[r2SCAN+rVV10] amorphous SiO2 with 4.1 OH per 100 Å² of surface, reaction O-H* + AlHMe2 → O-AlHMe* + CH4 (AlHMe2 = hydridodimethylaluminium) at a full inhibitor layer of (dimethylamino)trimethylsilane (bound by SiMe3(NMe2) + H* → SiC3H9* + C2H7N; 2.8 per nm²), supercell area of 1.45 nm² (remark: one patch of a glass that a learned potential made; the slab has a lower form): atoms-in-molecules (AIM) charge of the reacting O atom at the transition state = -1.53 e, atoms-in-molecules (AIM) charge of the reacting H atom at the transition state = 0.49 e, atoms-in-molecules (AIM) charge of the reacting Al atom at the transition state = 2.41 e, atoms-in-molecules (AIM) charge of the reacting C atom at the transition state = -0.71 e
[transition-state theory on r2SCAN+rVV10] pristine Ru(0001), bis(diethylamino)silane adsorbed on a full inhibitor layer of butanethiol (bound by BuSH → C4H9S* + ½ H2; 5.7 per nm²), 1.57 nm² supercell, gas pressure 10 Pa (remark: not checked against measurements; with estimated vibrations): log10 of the equilibrium fractional coverage by the intact molecule at 250 °C, ignoring reactions = -9.9
[r2SCAN+rVV10] TiN (100), bare, reaction C4H3S* + H2 → thiophene + H* at a full inhibitor layer of thiophene (bound by thiophene → C4H3S* + ½ H2; 3.9 per nm²), supercell area of 1.78 nm²: dTS(H–C) of the bond formed in the reaction = 1.41 Å, transition-state distance of the cleaved H-H bond = 1.00 Å, dTS(S–Ti) of the bond cleaved in the reaction = 2.73 Å, dTS(C–Ti) of the bond cleaved in the reaction = 2.35 Å, lower limit of the transition-state imaginary frequency = 897 cm-1, ΔZPE‡ relative to the separated reactants = 0.08 eV
[r2SCAN+rVV10] pristine Co(0001), H2O adsorbed on a full inhibitor layer of (dimethylamino)trimethylsilane (bound by SiMe3(NMe2) → SiC5H14N* + ½ H2; 2.0 per nm²), supercell area of 1.47 nm²: dipole moment change per cell upon adsorption (positive end outward = positive) = -0.16 e Å, adsorption-induced work function change = 0.19 eV, ZPVE contribution to the adsorption energy = 0.05 eV, adsorption entropy ΔS_ads at 250 °C and 1 bar, harmonic approximation = -118 J/(mol K)
[transition-state theory on r2SCAN+rVV10] pristine W(110), reaction HfCl4 → HfCl3* + Cl* at a full inhibitor layer of ethanol (bound by EtOH → C2H5O* + ½ H2; 6.7 per nm²), 1.48 nm² supercell, gas pressure 10 Pa (remark: not checked against measurements; an inhibitor lifts off the surface, over an unknown barrier; from a constrained structure, not a true saddle; includes a rearrangement of the surface; the inhibitors move aside, over an unknown barrier; the top may be a constrained point on the way into the layer; with estimated vibrations): log10 of the pre-exponential factor for the reaction from the adsorbed state in s⁻¹ at 250 °C = 11.6
[ωB97M-V//r2SCAN+rVV10] amorphous Al2O3 with 7.2 OH per 100 Å² of surface, reaction O-H* + SiCl4 → O-SiCl3* + HCl, supercell area of 1.11 nm² (remark: r2SCAN+rVV10 missed its lab check on barriers; a lower path may exist; an adduct forms first, over the path's highest saddle; one patch of a glass that a learned potential made; other bonds change too; the slab has a lower form): transition-state energy (relative to the separated reactants, after an earlier step) = -0.77 eV
[transition-state theory on rev-vdW-DF2//r2SCAN+rVV10] pristine Cu(111), reaction HfCp(OMe)3 → Hf(C5H5)(OMe)2* + OMe* (HfCp(OMe)3 = (cyclopentadienyl)trimethoxohafnium) at a full inhibitor layer of acetylacetone (enol) (bound by Hacac → C5H7O2* + ½ H2; 2.7 per nm²), less one molecule per cell,, 1.48 nm² supercell, gas pressure 10 Pa (remark: not checked against measurements; a lower path may exist; the inhibitors move aside, over an unknown barrier; with estimated vibrations): Arrhenius activation energy for reaction from the adsorbed state (250 °C) = 0.74 eV, log10 of the rate constant from the adsorbed state in s⁻¹ at 250 °C = 6.0, base-10 logarithm of the reverse rate coefficient in s⁻¹ at 250 °C = 11.7, log10 of the site-normalised forward rate (s⁻¹) at 250 °C, reverse step neglected = -6.8
[transition-state theory on HSE06-D3(BJ)//r2SCAN+rVV10] amorphous HfO2 with 6.7 OH per 100 Å² of surface, reaction O-H* + Si(nPr)Cl3 → O-Si(nPr)Cl2* + HCl (Si(nPr)Cl3 = trichloro(propyl)silane), 1.19 nm² supercell, gas pressure 10 Pa (remark: r2SCAN+rVV10 missed its lab check on sticking probabilities; a higher saddle may lie on the way; includes a rearrangement of the surface; one patch of a glass that a learned potential made; other bonds change too; the saddle may be that of another motion): Arrhenius activation energy for reaction from the adsorbed state (250 °C) = 0.43 eV, log10 of the rate constant from the adsorbed state in s⁻¹ at 250 °C = 9.0
[transition-state theory on HSE06-D3(BJ)//r2SCAN+rVV10] amorphous Si3N4 film surface with NH2 and NH site densities of 4.3 and 4.3 nm⁻², respectively, reaction [C5H7O2]* + Ru(PhEt)(Et-chd) → [C5H7O2]Ru(PhEt)* + Et-chd (Ru(PhEt)(Et-chd) = (1-ethyl-1,4-cyclohexadiene)(ethylbenzene)ruthenium) at a full inhibitor layer of acetylacetone (enol) (bound by Hacac + NH2* → C5H7O2* + NH3; 3.4 per nm²), 1.16 nm² supercell, gas pressure 10 Pa (remark: not checked against measurements; from a constrained structure, not a true saddle; its edge-sharing tetrahedra may be unusually reactive; one patch of a glass that a learned potential made; the products lie above the transition state; the slab has a lower form; with estimated vibrations): log10 of the reaction probability at 250 °C = -21.4
[r2SCAN+rVV10] bare TaN(100) (cubic, distorted), reaction C2H3O2* → CH3* + CO2 at a full inhibitor layer of acetic acid (bound by AcOH → C2H3O2* + ½ H2; 5.2 per nm²), supercell area of 1.54 nm² (remark: the ideal slab's distortion is peculiar to this cell): transition-state distance of the cleaved C-C bond = 2.18 Å, shorter of the two scissile oxygen–tantalum bond distances at the transition state = 2.19 Å, oxygen–tantalum distance in the transition state for the longer of the two such bonds broken in the reaction = 4.25 Å, lower limit of the transition-state imaginary frequency = 447 cm-1
[transition-state theory on rev-vdW-DF2//r2SCAN+rVV10] amorphous MoO3 with 4.1 OH/nm² (model of the native oxide on Mo), reaction Ru(EtCp)2 → C14H17Ru* + H* (by C-H scission; Ru(EtCp)2 = bis(ethylcyclopentadienyl)ruthenium) at a full inhibitor layer of aniline (bound by aniline + OH* → C6H6N* + H2O; 2.7 per nm²), 1.46 nm² supercell, gas pressure 10 Pa (remark: not checked against measurements; from a constrained structure, not a true saddle; one patch of a glass that a learned potential made; the product can fall back, so it assumes a further step that takes 1 s; with estimated vibrations): base-10 logarithm of the per-site net rate in s⁻¹ at 150 °C, assuming no competing reactions = -11.2, base-10 logarithm of the per-site net rate in s⁻¹ at 250 °C, assuming no competing reactions = -11.6, base-10 logarithm of the per-site net rate in s⁻¹ at 350 °C, assuming no competing reactions = -12.0
[optB88-vdW//r2SCAN+rVV10] bare WC(0001) with W termination, reaction MoO2Cl2 → MoO2Cl* + Cl* at a full inhibitor layer of aniline (bound by aniline → C6H6N* + ½ H2; 3.4 per nm²), less one molecule per cell,, supercell area of 0.88 nm² (remark: not checked against measurements; the layer has a lower form): ΔE_rxn (separated reactants → adsorbed products) = -4.91 eV
[rev-vdW-DF2//r2SCAN+rVV10] Si(100)-(2×1), with one Cl on each dimer atom, reaction Cl* + Si3H8 → SiH3* + SiH2(SiH3)Cl, 1.18 nm² cell (remark: r2SCAN+rVV10 missed its lab check on barriers; a higher saddle may lie on the way; a lower path may exist; other bonds change too; the saddle covers only part of the step): reaction barrier from the adsorbed state = 1.56 eV, transition-state energy relative to the separated reactants = 1.25 eV
[r2SCAN+rVV10] hydroxylated rutile SnO2(110) surface, terminal OH density 4.7 nm⁻² and bridging OH density 4.7 nm⁻², tetrakis(dimethylamido)hafnium adsorbed on a full inhibitor layer of (dimethylamino)trimethylsilane (bound by SiMe3(NMe2) + H* → SiC3H9* + C2H7N; 2.3 per nm²), supercell area of 1.29 nm² (remark: sensitive to the slab's thickness): nearest-neighbor distance from the molecule's Hf to inhibitor H = 3.00 Å, h(Hf) of the precursor above the uppermost heavy atom of the unperturbed layer = 3.8 Å, sum of the Bader net atomic charges over the adsorbed molecule = 0.10 e
[optB88-vdW//r2SCAN+rVV10] wurtzite-structure (B4) CoO(0001) with 5.7 bridging OH per nm², standing in for the native oxide of cobalt, tricarbonyl(trimethylenemethane)ruthenium adsorbed on a full inhibitor layer of 3-hexyne (bound by hexyne + H* → C6H11*; 2.8 per nm²), less one molecule per cell,, supercell area of 1.40 nm² (remark: not checked against measurements; this method nearly closes the oxide's gap): molecular ΔE_ads (negative for binding) = -0.80 eV
[r2SCAN+rVV10] disordered RuO2/Ru(0001) with 3.8 OH nm⁻², a stand-in for ruthenium's native oxide, reaction [C2H3O2]* + Ru(EtCp)2 → EtCp* + [C2H3O2]Ru(EtCp) (Ru(EtCp)2 = bis(ethylcyclopentadienyl)ruthenium) at a full inhibitor layer of acetic acid (bound by AcOH + OH* → C2H3O2* + H2O; 3.8 per nm²), supercell area of 1.57 nm² (remark: not checked against measurements; one patch of a glass that a learned potential made): net reaction energy with reactants and products at infinite separation = 2.67 eV